DFT results

We ran r²SCAN on La2Ni4Ge3As [P4mm] and found that its modulus of rigidity (G) is 47 GPa and its Young's modulus of elasticity is 125 GPa. We ran r2SCAN+rVV10 on Co2AsTe2 [P63/mmc] and found that its modulus of rigidity (G) is 30 GPa and its Young's modulus of elasticity is 77 GPa.